At the SevenNet-0 (machine-learned potential) level, orthorhombic Ti$_5$CN$_4$ (Immm) (remark: without LO-TO splitting) shows a highest zone-center phonon frequency of 594 cm⁻¹.

According to GGA-PBE, orthorhombic In$_3$Al$_2$As$_2$Sb$_3$ (Imm2) (remark: without LO-TO splitting) has a highest zone-center phonon frequency of 315 cm⁻¹.

According to r²SCAN, LiCuS (P42/mmc) (remark: without LO-TO splitting) has a highest zone-center phonon frequency of 483 cm⁻¹.

According to PET-OMat-S+D3(BJ) (machine-learned potential), monoclinic Al$_6$P$_2$As$_3$Sb (Cm) (remark: without LO-TO splitting) has a highest zone-center phonon frequency of 415 cm⁻¹.